## Ir(CH2CHCH2)(CO)3(a) → Ir(CH2CHCH)(CO)3(a) + H(a) on the Ir(111) surface with a preadsorbed oxygen density of 7.4 atoms/nm², lateral cell area: 1.61 nm²
rev-vdW-DF2 results
remark: this method missed its lab check on clean surfaces' barriers; the barrier may be far too high, as the path may not begin at the reactant's lowest pose
transition-state energy referenced to the vapor-phase reactant: -1.25 eV

## the reaction Al(C2H5)2(Cp)* → Al(C2H5)(Cp)* + C2H5* on Al-terminated NiAl(100)
RPBE//rev-vdW-DF2 results
transition-state energy referenced to the vapor-phase reactant: -0.68 eV

## the reaction CH3CH(CH3)OH* → CH3CH(CH3)O* + H* on Mo(110) precovered with 2.7 CH2CHCH2 per nm², 1.12 nm² cell
rev-vdW-DF2 results
remark: this method missed its lab check on clean surfaces' barriers; the barrier may be too high, as the path starts above the reactants' lowest state; any barrier to entering the layer is left out
transition-state energy referenced to the vapor-phase reactant: -0.22 eV

## reaction HCl* → Cl* + H* on Si-terminated Mo3Si(110) precovered with 11.8 O per nm², lateral cell area: 1.35 nm²
RPBE//rev-vdW-DF2 results
remark: the layer has a lower arrangement that the search missed; the surface itself rearranges
transition-state energy referenced to the vapor-phase reactant: 0.74 eV

## the reaction IrCl(CO)3* → Ir(CO)3* + Cl* on Si-terminated IrSi(011) (axes b < a < c) precovered with 7.6 Cl per nm², 1.57 nm² cell
optB88-vdW//rev-vdW-DF2 results
remark: the same calculation in rev-vdW-DF2 missed its lab check on clean surfaces' barriers; the barrier may be far too high, as the path may not begin at the reactant's lowest pose; the layer rearranges into a higher form than its reference, and a lower one may exist
transition-state energy referenced to the vapor-phase reactant: 0.31 eV

## reaction Rh(MeCp)(chd)* → Rh(cyclo[CH2CHCHCHCHCH])(MeCp)* + H* on Rh(211) precovered with 1.7 (MeCp) per nm², 1.78 nm² cell, chd: 1,3-cyclohexadiene
r2SCAN+rVV10//rev-vdW-DF2 results
remark: the same calculation in rev-vdW-DF2 missed its lab check on clean surfaces' barriers; the layer has a lower arrangement that the search missed; the barrier may be too high, as the path starts above the reactants' lowest state; the saddle has no imaginary mode on a rigid slab; DFT didn't follow the whole path; the slab's lower magnetic state isn't used
transition-state energy referenced to the vapor-phase reactant: -2.12 eV

## reaction Ru(hfac)2(CO)2* → Ru(hfac)2(CO)* + CO* on Ru(0001) precovered with 13.2 Al per nm², 1.59 nm² cell, hfac: hexafluoroacetylacetonate
RPBE//rev-vdW-DF2 results
remark: the surface itself rearranges; the search may have missed a lower arrangement of the layer
transition-state energy referenced to the vapor-phase reactant: 0.49 eV

## reaction Ni(CH2CHCH2)(Cp)* → Ni(CH2CCH2)(Cp)* + H* on Ni-terminated δ-Ni2Si(100) (axes b < a < c) precovered with 5.7 CH3 per nm², lateral cell area: 1.05 nm²
RPBE//rev-vdW-DF2 results
remark: the layer rearranges into a higher form than its reference, and a lower one may exist; any barrier to entering the layer is left out
transition-state energy referenced to the vapor-phase reactant: 1.53 eV

## WOF4* → WF4* + O* on I-precovered, Si-terminated tetragonal WSi2(112) (5.6 I/nm²), lateral cell area: 1.24 nm²
r2SCAN+rVV10//rev-vdW-DF2 results
remark: the same calculation in rev-vdW-DF2 missed its lab check on clean surfaces' barriers; the layer has a lower arrangement that the search missed; the surface itself rearranges; the layer rearranges into a higher form than its reference, and a lower one may exist; may include a further rebuilding of the surface; DFT didn't follow the whole path
transition-state energy referenced to the vapor-phase reactant: 1.98 eV

## reaction SiH3CH3* → CH3* + SiH3* on Si-terminated PtSi(011) (axes b < a < c) precovered with 6.3 Cl per nm², lateral cell area: 1.58 nm²
RPBE//rev-vdW-DF2 results
remark: only an estimate, as no saddle converged
transition-state energy referenced to the vapor-phase reactant: 3.20 eV

## reaction Ni(dmap)2* → Ni(CH3N(CH3)CHCH(CH3)O)(dmap)* + H* on Ni/Si-terminated NiSi(111) precovered with 5.2 Cl per nm², 1.54 nm² cell, dmap: 1-dimethylamino-2-propoxide
RPBE//rev-vdW-DF2 results
remark: the layer rearranges into a higher form than its reference, and a lower one may exist; the search may have missed a lower arrangement of the layer
transition-state energy referenced to the vapor-phase reactant: 1.74 eV

## the reaction Al(CH3)2Cl* → Al(CH3)2* + Cl* on Al/Rh-terminated RhAl(110) precovered with 5.9 Cl per nm², 1.01 nm² cell
rev-vdW-DF2 results
remark: this method missed its lab check on clean surfaces' barriers; only an estimate, as no saddle converged
transition-state energy referenced to the vapor-phase reactant: -0.27 eV
transition-state destabilization relative to the clean surface, both energies referenced to the gas (positive = less stable): 1.26 eV

## the reaction SiH3Cl* → SiH2Cl* + H* on Si-terminated NbSi2(10-12) precovered with 7.8 CH3 per nm², 1.53 nm² cell
rev-vdW-DF2 results
remark: this method missed its lab check on clean surfaces' barriers; the surface itself rearranges; the layer rearranges into a higher form than its reference, and a lower one may exist; may include a further rebuilding of the surface; any barrier to entering the layer is left out
transition-state energy referenced to the vapor-phase reactant: -0.28 eV

## SiH3N(CH3)2* → SiH2N(CH3)2* + H* on Ru/Si-terminated RuSi(110) (CsCl-type) with 12.3 F per nm² already adsorbed, lateral cell area: 0.97 nm²
r2SCAN+rVV10//rev-vdW-DF2 results
remark: the same calculation in rev-vdW-DF2 missed its lab check on clean surfaces' barriers; the layer has a lower arrangement that the search missed; the surface itself rearranges; counts from the reactant's rearranged layer; may include a further rebuilding of the surface; any barrier to entering the layer is left out
transition-state energy referenced to the vapor-phase reactant: -1.01 eV

## reaction TiCpCl3* → Ti(cyclo[CCHCHCHCH])Cl3* + H* on Al-terminated Al3Ti(110) precovered with 17.1 H per nm², lateral cell area: 1.4 nm²
RPBE//rev-vdW-DF2 results
remark: the surface itself rearranges; the layer rearranges into a higher form than its reference, and a lower one may exist; the search may have missed a lower arrangement of the layer; any barrier to entering the layer is left out
transition-state energy referenced to the vapor-phase reactant: 1.59 eV

## scission of surface-bound SiH3CH3 into surface-bound CH3 and SiH3 on Pt(111)
optB88-vdW//rev-vdW-DF2 results
remark: the same calculation in rev-vdW-DF2 missed its lab check; it probably has a faster way to split; only an estimate, as no saddle converged; a reactant or product has no intact minimum
transition-state energy referenced to the vapor-phase reactant: -0.25 eV

## the reaction Ti(N(CH3)2)4* → Ti(CH3NCH2)(N(CH3)2)3* + H* on Si-terminated C54-TiSi2(111) precovered with 13.2 H per nm², 1.82 nm² cell
RPBE//rev-vdW-DF2 results
remark: the layer has a lower arrangement that the search missed; the surface itself rearranges; counts from the reactant's rearranged layer; the search may have missed a lower arrangement of the layer; may include a further rebuilding of the surface; any barrier to entering the layer is left out
transition-state energy referenced to the vapor-phase reactant: 2.49 eV

## reaction Si2Cl6* → 2 SiCl3* on Si-terminated tetragonal MoSi2(112) precovered with 3.2 PF3 per nm², lateral cell area: 1.24 nm²
RPBE//rev-vdW-DF2 results
remark: a lower path may have been missed; only an estimate, as no saddle converged
transition-state energy referenced to the vapor-phase reactant: 2.26 eV

## the reaction CH3CH2CH2CH3* → CH3CH2CH2CH2* + H* on Co/Si-terminated CoSi2(110)
RPBE//rev-vdW-DF2 results
transition-state energy referenced to the vapor-phase reactant: 1.37 eV

## reaction Cu(Me-amd)* → Cu(CH3NC(CH3)NCH2)* + H* on Al-terminated θ-CuAl2(001) precovered with 21.9 Cu per nm², 1.46 nm² cell, Me-amd: N,N'-dimethylacetamidinate
RPBE//rev-vdW-DF2 results
remark: the layer has a lower arrangement that the search missed; the surface itself rearranges; counts from the reactant's rearranged layer; the top may be too high, as its layer is in a higher form than the reactant's; the layer is metastable
transition-state energy referenced to the vapor-phase reactant: -1.25 eV

## reaction SiH3N(CH3)2* → N(CH3)2* + SiH3* on Si-terminated MnP-type RhSi(011) (axes b < a < c) precovered with 20.2 Rh per nm², lateral cell area: 1.58 nm²
RPBE//rev-vdW-DF2 results
remark: the path may rise further; only an estimate, as no saddle converged; a reactant or product has no intact minimum; further bonds break past the saddle
transition-state energy referenced to the vapor-phase reactant: 0.24 eV